crystal & space group & system & theory & remark & result \\
\hline
Cu & No. 225 & decohesion at a (111) layer of hafnium atoms substituting for copper, hafnium sheet concentration 4.52/nm², equivalent to 1 in every 4 primitive planar cells, neutral supercell, split at an interlayer distance of 2.06 Å & r²SCAN+rVV10 on r²SCAN geometries & not checked against measurements & Griffith work of fracture after relaxation (both fracture surfaces together) 3.35 J m⁻² \\
GaSb & No. 216 & cleavage fracture on (110) planes, cleaved between atomic layers 2.17 Å apart, each surface terminated by both Ga and Sb & PBEsol on rescaled r²SCAN geometries & not checked against measurements & relaxed W$_{sep}$ (1×1 cell, total for the two surfaces) 1.125 J m⁻²; ideal work of separation W$_{sep}$ to create two unrelaxed surfaces 1.915 J m⁻²; critical stress σ$_c$ for rigid cleavage, estimated at the r²SCAN peak-stress opening 12.1 GPa \\
Ru & No. 194 & cleavage fracture on (10-11) planes, bulk interplanar distance at the cut d = 1.71 Å & DFT-r2SCAN & not checked against measurements & relaxed W$_{sep}$ (1×1 cell, total for the two surfaces) 6.33 J m⁻²; ideal work of separation W$_{sep}$ to create two unrelaxed surfaces 6.58 J m⁻²; peak tensile stress in unrelaxed cleavage 45.8 GPa; opening displacement at peak traction 0.52 angstrom; ideal work of separation per severed bond (no relaxation) 0.77 eV \\
C & No. 227 & cleavage fracture on (100) planes, cleaved between layers 0.89 Å apart, reconstructed surface cell 2.52 × 5.03 Å & HSE06 on r²SCAN geometries & not checked against measurements; may be of another magnetic state & Griffith work of fracture after relaxation (both fracture surfaces together, lowest-energy structure identified by r2SCAN) 10.53 J m⁻² \\
about 10 Å of melt-quenched Ta$_3$SiN$_2$ sandwiched between fcc Rh(111) contacts & - & lowest-energy of 3 small samples, listed bottom to top, close-packed rows parallel, both leads aligned & RPBE & the same calculation in r2SCAN missed its lab check; a learned potential made the glass; the parted faces rebuild & relaxed W$_{sep}$, weakest rigid-cut plane 2.70 J m⁻² \\
Al$_2$MgO$_4$ & No. 227 & cleavage fracture on (311) planes, spinel structure, a cut that shares one atomic plane's atoms between the two sides, with O outermost on both sides & HSE06 on r²SCAN geometries & not checked against measurements; may depend on the slab's thickness & relaxed W$_{sep}$ (1×1 cell, total for the two surfaces) 3.86 J m⁻² \\
MoSi$_2$ & No. 139 & cleavage fracture on (001) planes, C11b-type, Si/Si cleavage, interplanar distance 1.33 Å at the cut & r²SCAN+rVV10 on r²SCAN geometries & not checked against measurements & relaxed W$_{sep}$ (1×1 cell, total for the two surfaces) 5.47 J m⁻²; ideal work of separation W$_{sep}$ to create two unrelaxed surfaces 5.58 J m⁻²; critical stress σ$_c$ for rigid cleavage, estimated at the r²SCAN peak-stress opening 36.5 GPa \\
Rh & No. 225 & decohesion at a (111) layer of germanium atoms substituting for rhodium, germanium sheet concentration 4.0/nm², equivalent to 1 in every 4 primitive planar cells, neutral supercell, split at an interlayer distance of 2.19 Å & DFT-r2SCAN & not checked against measurements & Griffith work of fracture after relaxation (both fracture surfaces together) 4.02 J m⁻² \\
C54 TiSi2(001) / about 5 Å of melt-quenched TaN / C54 TiSi2(001) junction & - & mean of 3 small samples, listed from the bottom up, close-packed rows parallel, with a the shortest axis and c the longest & DFT-r2SCAN & this method missed its lab check; a learned potential made the glass; the film is partly ordered; the film has reacted with the leads; the parted faces rebuild & relaxed W$_{sep}$, weakest rigid-cut plane 3.07 J m⁻² \\
SiC & P63mc & cleavage on the (10-10) plane, 4H polytype, cut between atomic planes 0.89 Å apart, with Si and C outermost on both sides & HSE06 on r²SCAN geometries & not checked against measurements & relaxed W$_{sep}$ (1×1 cell, total for the two surfaces) 6.58 J m⁻² \\
Al & No. 225 & decohesion at a (111) layer of calcium atoms substituting for aluminum, calcium sheet concentration 3.63/nm², equivalent to 1 in every 4 primitive planar cells, neutral supercell, split at an interlayer distance of 2.30 Å & r²SCAN+rVV10 on r²SCAN geometries & not checked against measurements & Griffith work of fracture after relaxation (both fracture surfaces together) 1.467 J m⁻² \\
BaF2 & Fm-3m & cleavage on the (211) plane, fluorite-type structure, cut between atomic planes 1.26 Å apart, with Ba and F outermost on both sides & HSE06 on r²SCAN geometries & not checked against measurements & relaxed W$_{sep}$ (1×1 cell, total for the two surfaces) 0.906 J m⁻² \\
NTa & No. 187 & cleavage fracture on (0001) planes, WC structure, interlayer spacing of 1.44 Å at the cleavage plane before separation, one face Ta-terminated and the other N-terminated & DFT-r2SCAN & not checked against measurements; r2SCAN probably overstates the clean faces' magnetism & relaxed W$_{sep}$ (1×1 cell, total for the two surfaces) 8.23 J m⁻²; ideal work of separation W$_{sep}$ to create two unrelaxed surfaces 11.66 J m⁻²; peak tensile stress in unrelaxed cleavage 94.2 GPa; opening displacement at peak traction 0.56 angstrom; ideal work of separation per severed bond (no relaxation) 1.81 eV \\
CZr & No. 225 & cleavage fracture on (110) planes, 4.71 Å × 6.66 Å simulation cell, separated along a stepped cut & PBEsol on rescaled r²SCAN geometries & not checked against measurements & Griffith work of fracture after relaxation (both fracture surfaces together, lowest-energy structure identified by r2SCAN) 5.47 J m⁻² \\
Co & P63/mmc & cleavage through a sheet of interstitial H in the (0001) plane, 9.56 H per nm² or 1 per 2 primitive cells of the plane, neutral cell, cut between atomic planes 1.98 Å apart & RPBE on rescaled PBEsol geometries & not checked against measurements & Griffith work of fracture after relaxation (both fracture surfaces together) 2.90 J m⁻² \\
Fe & No. 229 & decohesion at a (110) layer of palladium atoms substituting for iron, palladium sheet concentration 4.55/nm², equivalent to 1 in every 4 primitive planar cells, neutral supercell, split at an interlayer distance of 1.97 Å & r²SCAN+rVV10 on rescaled PBEsol geometries & not checked against measurements & Griffith work of fracture after relaxation (both fracture surfaces together) 5.26 J m⁻² \\
Mo & No. 229 & cleavage fracture on (100) planes, cleaved between layers 1.58 Å apart, reconstructed surface cell 4.46 × 4.46 Å & DFT-r2SCAN & not checked against measurements; r2SCAN probably overstates the clean faces' magnetism & Griffith work of fracture after relaxation (both fracture surfaces together, lowest-energy structure identified by r2SCAN) 6.84 J m⁻² \\
F$_2$Mg & No. 136 & cleavage fracture on (101) planes, rutile phase, fluorine termination on both faces, cut through a 1.00 Å interlayer gap & HSE06 on r²SCAN geometries & not checked against measurements & relaxed W$_{sep}$ (1×1 cell, total for the two surfaces) 1.551 J m⁻² \\
AlN & No. 186 & cleavage fracture on (11-20) planes, wurtzite phase, interplanar distance 1.55 Å at the cut, each surface terminated by Al and N & DFT-r2SCAN & not checked against measurements & relaxed W$_{sep}$ (1×1 cell, total for the two surfaces) 5.07 J m⁻²; ideal work of separation W$_{sep}$ to create two unrelaxed surfaces 6.03 J m⁻²; peak tensile stress in unrelaxed cleavage 45.9 GPa; opening displacement at peak traction 0.51 angstrom; ideal work of separation per severed bond (no relaxation) 2.52 eV \\
C54 TiSi2(001) / about 5 Å of melt-quenched TiN / C54 TiSi2(001) junction & - & mean of 3 small samples, listed from the bottom up, close-packed rows parallel, with a the shortest axis and c the longest & DFT-r2SCAN & this method missed its lab check; a learned potential made the glass; the film has reacted with the leads; the parted faces rebuild; it has moments that may be an artifact & relaxed W$_{sep}$, weakest rigid-cut plane 2.71 J m⁻² \\
Si & Fd-3m & cleavage on the (100) plane, cut between atomic planes 1.36 Å apart, reconstructed in a cell of 7.69 × 7.69 Å & HSE06 on r²SCAN geometries & not checked against measurements & Griffith work of fracture after relaxation (both fracture surfaces together, lowest-energy structure identified by r2SCAN) 2.87 J m⁻² \\
Ga$_2$O$_3$ & No. 12 & cleavage fracture on (-111) planes, β-gallia structure, a > c > b, β = 104°, cleavage between two adjacent oxygen planes separated by 0.30 Å & HSE06 on r²SCAN geometries & not checked against measurements & relaxed W$_{sep}$ (1×1 cell, total for the two surfaces) 2.78 J m⁻² \\
O$_2$Ti & No. 136 & cleavage fracture on (110) planes, rutile phase, oxygen termination on both faces, cut through a 0.71 Å interlayer gap & DFT-r2SCAN & not checked against measurements; may depend on the slab's thickness & relaxed W$_{sep}$ (1×1 cell, total for the two surfaces) 1.572 J m⁻² \\
CdTe & No. 216 & cleavage fracture on (110) planes, cleaved between atomic layers 2.32 Å apart, each surface terminated by both Cd and Te & HSE06 on r²SCAN geometries & not checked against measurements & relaxed W$_{sep}$ (1×1 cell, total for the two surfaces) 0.483 J m⁻² \\
RuAl & Pm-3m & cleavage on the (110) plane, cut between atomic planes 2.11 Å apart, with Ru and Al outermost on both sides & r²SCAN+rVV10 on r²SCAN geometries & not checked against measurements; r2SCAN probably overstates the clean faces' magnetism & relaxed W$_{sep}$ (1×1 cell, total for the two surfaces) 5.45 J m⁻²; ideal work of separation W$_{sep}$ to create two unrelaxed surfaces 5.46 J m⁻²; critical stress σ$_c$ for rigid cleavage, estimated at the r²SCAN peak-stress opening 36.7 GPa \\
In & I4/mmm & cleavage on the (101) plane, body-centred tetragonal structure, cut between atomic planes 2.72 Å apart & DFT-r2SCAN & not checked against measurements; in r2SCAN the structure is unstable, or nearly so, even before it's strained & relaxed W$_{sep}$ (1×1 cell, total for the two surfaces) 0.719 J m⁻²; ideal work of separation W$_{sep}$ to create two unrelaxed surfaces 0.719 J m⁻²; peak tensile stress in unrelaxed cleavage 4.25 GPa; opening displacement at peak traction 0.6 angstrom; ideal work of separation per severed bond (no relaxation) 0.14 eV \\
RuSi & No. 221 & cleavage fracture on (100) planes, 4.12 Å × 4.12 Å simulation cell, separated along a stepped cut & PBEsol on rescaled r²SCAN geometries & not checked against measurements; may be of another magnetic state & Griffith work of fracture after relaxation (both fracture surfaces together, lowest-energy structure identified by r2SCAN) 4.38 J m⁻² \\
Pt & No. 225 & decohesion at a (111) layer of copper atoms substituting for platinum, copper sheet concentration 3.72/nm², equivalent to 1 in every 4 primitive planar cells, neutral supercell, split at an interlayer distance of 2.27 Å & DFT-r2SCAN & not checked against measurements; a lower, probably false magnetic state was set aside & Griffith work of fracture after relaxation (both fracture surfaces together) 3.66 J m⁻² \\
Al2O3 & R-3c & cleavage on the (10-10) plane, corundum-type structure, cut between atomic planes 1.15 Å apart, with O outermost on both sides & PBEsol on rescaled r²SCAN geometries & not checked against measurements; may depend on the slab's thickness & relaxed W$_{sep}$ (1×1 cell, total for the two surfaces) 4.71 J m⁻² \\
WSi2 & I4/mmm & cleavage on the (103) plane, C11b structure, cut between atomic planes 2.00 Å apart, with W and Si outermost on both sides & r²SCAN+rVV10 on r²SCAN geometries & not checked against measurements & relaxed W$_{sep}$ (1×1 cell, total for the two surfaces) 5.73 J m⁻²; ideal work of separation W$_{sep}$ to create two unrelaxed surfaces 6.07 J m⁻²; critical stress σ$_c$ for rigid cleavage, estimated at the r²SCAN peak-stress opening 48.5 GPa \\
TiC & Fm-3m & cleavage on the (110) plane, with a stepped cut in a cell of 4.33 × 6.12 Å & r²SCAN+rVV10 on r²SCAN geometries & not checked against measurements & Griffith work of fracture after relaxation (both fracture surfaces together, lowest-energy structure identified by r2SCAN) 6.31 J m⁻² \\
BN & No. 194 & cleavage fracture on (10-10) planes, layered hexagonal, atomic plane spacing d = 1.44 Å at the cleavage plane, both surfaces BN-terminated & rev-vdW-DF2 on rescaled r²SCAN+rVV10 geometries & not checked against measurements & relaxed W$_{sep}$ (1×1 cell, total for the two surfaces) 3.94 J m⁻²; ideal work of separation W$_{sep}$ to create two unrelaxed surfaces 12.07 J m⁻²; σ$_{max}$ in rigid decohesion (estimated at the r2SCAN+rVV10 peak-traction opening) 91.5 GPa \\